At the PBEsol on r2SCAN geometries level, Zn_i in amorphous Mo2C (largest-void insertion with ionic relaxation, mean of the per-site values) (remark: not checked against measurements; a learned potential made the glass) shows a formation energy in the Zn-rich limit (bulk Zn reference) of 1.53 eV.
At the HSE06 on r2SCAN geometries level, an interstitial Pt impurity in hydrogenated silicon carbonitride dielectric (amorphous SiCN:H, [H] = 39 at.%) (in charge state +1, EF = (E_VBM + E_CBM)/2, averaged over the most favourable site per cell) (remark: not checked against measurements; the glass is a bond-switching model) shows a solution energy relative to a free Pt atom of -2.61 eV.
At the RPBE on r2SCAN geometries level, interstitial Na in NbB2 (space group P6/mmm) (remark: not checked against measurements; it pushes an atom of B off its site) shows a Na defect formation energy (reference: elemental bulk Na) of 11.43 eV.
At the r²SCAN level, S bound to the Ta vacancy in tantalum nitride (TaN) (space group P-6m2) (S adjacent to 2 N, relative to the defect-free crystal and gas-phase S2, pure Ta as reservoir for the removed Ta) (remark: not checked against measurements) shows a solution energy without ZPE correction of 5.87 eV and a heat of solution with zero-point correction of 5.89 eV.
According to PBEsol on r2SCAN geometries, Sc on Ta's site in TaC (space group Fm-3m) (remark: not checked against measurements) has a dissolution energy of Sc with elemental bulk Sc and Ta as reference states of -0.97 eV.
At the r²SCAN level, an extra Au atom in amorphous SiO2 (charge +1, Fermi level at mid-gap, mean over cells' lowest sites) (remark: not checked against measurements; a learned potential made the glass) shows a formation energy in the Au-rich limit (bulk Au reference) of 3.04 eV and a solution energy relative to a free Au atom of -0.39 eV.
At the DD-PBE0 on r2SCAN geometries level, Ir_i in amorphous TiO2 (in charge state +2, EF = (E_VBM + E_CBM)/2, averaged over the most favourable site per cell) (remark: not checked against measurements; a learned potential made the glass) shows a solution energy relative to a free Ir atom of -5.60 eV.
According to HSE06 on r2SCAN geometries, Co_i in amorphous Zn2SiO4 (in charge state +3, EF = (E_VBM + E_CBM)/2, averaged over the most favourable site per cell) (remark: not checked against measurements; a learned potential made the glass) has a solution energy relative to a free Co atom of -3.72 eV.
According to RPBE on r2SCAN geometries, Sn on Ti's site in RuTi (space group Pm-3m) (remark: not checked against measurements) has a dissolution energy of Sn with elemental bulk Sn and Ti as reference states of 0.94 eV.
At the r²SCAN level, the point defect Pd_Nb in niobium nitride (NbN) (space group P-6m2) (remark: not checked against measurements) shows a dissolution energy of Pd with elemental bulk Pd and Nb as reference states of 4.08 eV.
At the PBEsol on rescaled r2SCAN geometries level, C bound to the Si vacancy in vanadium disilicide (VSi2) (space group P6_222) (relative to the vacancy-free host, C adjacent to 5 Si and 5 V, CH4 as C source and H2 as by-product, pure Si as reservoir for the removed Si) (remark: not checked against measurements) shows a solution energy without ZPE correction of 4.62 eV and an E_sol incl. r2SCAN ZPE of 4.01 eV.
At the RPBE on r2SCAN geometries level, the point defect Zr_Mo in molybdenum mononitride (MoN) (space group Pnma) (chemical-potential range limited by precipitation of the pure elements or by vacancies forming spontaneously, without other compounds as competing phases) (remark: not checked against measurements; the perfect host can distort, which makes this less sure) shows a solution energy of Zr under Mo-rich conditions, relative to bulk Zr of -1.81 eV and a solution energy of Zr under N-rich conditions, relative to bulk Zr of -2.25 eV.
At the RPBE on r2SCAN geometries level, the point defect Au_Si in titanium disilicide (TiSi2) (space group Cmcm) (energetically preferred site among the inequivalent ones) (remark: not checked against measurements) shows a dissolution energy of Au with elemental bulk Au and Si as reference states of 0.18 eV.
According to r²SCAN, an extra Ge atom in amorphous TiN (relaxed from the largest voids, mean over sites) (remark: not checked against measurements; a learned potential made the glass; the glass settled further at some sites) has a formation energy in the Ge-rich limit (bulk Ge reference) of 1.20 eV.
According to RPBE on r2SCAN geometries, the point defect Cd_N in divanadium nitride (V2N) (space group P-31m) (most favorable crystallographically distinct site, rich conditions limited only by the pure elements or spontaneous vacancies, no other intermetallics or compounds included) (remark: not checked against measurements) has a solution energy of Cd under V-rich conditions, relative to bulk Cd of 6.29 eV and a solution energy of Cd under N-rich conditions, relative to bulk Cd of 8.83 eV.
At the PBEsol on r2SCAN geometries level, the point defect Pd_B in zirconium diboride (ZrB2) (space group P6/mmm) (remark: not checked against measurements; may not be converged with the cell's size) shows a dissolution energy of Pd with elemental bulk Pd and B as reference states of 3.98 eV.
According to PBEsol on r2SCAN geometries, the point defect Li_Ti in titanium diboride (TiB2) (space group P6/mmm) (chemical-potential range limited by precipitation of the pure elements or by vacancies forming spontaneously, without other compounds as competing phases) (remark: not checked against measurements; may not be converged with the cell's size) has a solution energy of Li under Ti-rich conditions, relative to bulk Li of 3.38 eV and a solution energy of Li under B-rich conditions, relative to bulk Li of -0.01 eV.
According to PBEsol on r2SCAN geometries, the point defect Mn_Al in rhodium aluminide (RhAl) (space group Pm-3m) (chemical-potential range limited by precipitation of the pure elements or by vacancies forming spontaneously, without other compounds as competing phases) (remark: not checked against measurements) has a solution energy of Mn under Rh-rich conditions, relative to bulk Mn of -0.60 eV and a solution energy of Mn under Al-rich conditions, relative to bulk Mn of 1.33 eV.
According to PBEsol on rescaled r2SCAN geometries, S bound to the Pt vacancy in platinum dialuminide (PtAl2) (space group Fm-3m) (S adjacent to 8 Al, relative to the defect-free crystal and gas-phase S2, pure Pt as reservoir for the removed Pt) (remark: not checked against measurements) has a solution energy without ZPE correction of 0.25 eV and an E_sol incl. r2SCAN ZPE of 0.26 eV.
According to PBEsol on r2SCAN geometries, the point defect W_Hf in hafnium diboride (HfB2) (space group P6/mmm) (chemical-potential range limited by precipitation of the pure elements or by vacancies forming spontaneously, without other compounds as competing phases) (remark: not checked against measurements; may not be converged with the cell's size) has a solution energy of W under Hf-rich conditions, relative to bulk W of 2.73 eV and a solution energy of W under B-rich conditions, relative to bulk W of -0.51 eV.
According to RPBE on r2SCAN geometries, the point defect In_C in titanium carbide (TiC) (space group Fm-3m) (remark: not checked against measurements) has a solution energy of In relative to bulk In and diamond of 6.08 eV.
According to DD-PBE0 on r2SCAN geometries, an extra Rh atom in low-density amorphous SiO2 (in charge state +1, EF = (E_VBM + E_CBM)/2, averaged over the most favourable site per cell) (remark: not checked against measurements; the glass is a bond-switching model) has a solution energy relative to a free Rh atom of -2.01 eV.
According to optB86b-vdW on r2SCAN geometries, a potassium substitutional in hexagonal titanium (Ti) (space group P6$_{3}$/mmc, hexagonal) (remark: not checked against measurements) has a K defect formation energy (reference: elemental bulk K) of 4.36 eV.
According to r2SCAN+rVV10, one CO2 molecule in amorphous GeS2 network (site of lowest insertion energy in one supercell, nearest atom of the unperturbed glass 2.73 Å from its center, tightest contact O–S 2.97 Å) (remark: not checked against measurements; a learned potential made the glass) has a solution energy E_sol (gas-phase reference, negative = bound) of -0.30 eV and a ZPE term in the dissolution energy of 0.02 eV.
According to r²SCAN, interstitial Ga in Ta4N3 (space group I4/mmm) (vacancy-ordered rock-salt structure) (remark: not checked against measurements; the ideal crystal is unstable in this method) has a Ga defect formation energy (reference: elemental bulk Ga) of 4.64 eV.
According to r²SCAN, Bi on Ru's site in RuAl (space group Pm-3m) (remark: not checked against measurements; may not be converged with the cell's size) has a dissolution energy of Bi with elemental bulk Bi and Ru as reference states of 2.66 eV.
At the PBEsol on r2SCAN geometries level, vanadium incorporated on the Ti sublattice in titanium nitride (TiN) (space group Fm-3m) (remark: not checked against measurements) shows a dissolution energy of V with elemental bulk V and Ti as reference states of 1.49 eV.
According to RPBE on rescaled r2SCAN geometries, P trapped at a vacancy of Al in NbAl3 (space group I4/mmm) (the lowest of the inequivalent Al sites, P next to 8 Al and 4 Nb, including the vacancy's formation, P taken from P2 gas, removed Al referred to the pure element) (remark: not checked against measurements) has a solution energy without ZPE correction of 0.10 eV and an E_sol incl. r2SCAN ZPE of 0.12 eV.
According to RPBE on r2SCAN geometries, Y_i in amorphous Ta40W35Si25 (largest-void insertion with ionic relaxation, mean of the per-site values) (remark: not checked against measurements; a learned potential made the glass) has a formation energy in the Y-rich limit (bulk Y reference) of 2.19 eV.
At the PBEsol on rescaled r2SCAN geometries level, the point defect Cl_i in ditungsten carbide (W2C) (space group P-31m) (most stable position, Cl coordination: 8 C + 6 W, Cl source: Cl2(g)) (remark: not checked against measurements) shows a solution energy without ZPE correction of 5.21 eV and an E_sol incl. r2SCAN ZPE of 5.25 eV.
At the r²SCAN level, Al on Si's site in IrSi (space group Pnma) (rich limits set by the pure elements or spontaneous vacancies, ignoring other compounds) (remark: not checked against measurements) shows a solution energy of Al under Ir-rich conditions, relative to bulk Al of -1.27 eV and a solution energy of Al under Si-rich conditions, relative to bulk Al of 0.20 eV.
At the PBEsol on r2SCAN geometries level, Mg_i in amorphous HfO2 (in charge state +2, EF = (E_VBM + E_CBM)/2, averaged over the most favourable site per cell) (remark: not checked against measurements; a learned potential made the glass; the glass settled further in some cells) shows a formation energy in the Mg-rich limit (bulk Mg reference) of -2.68 eV and a solution energy relative to a free Mg atom of -4.39 eV.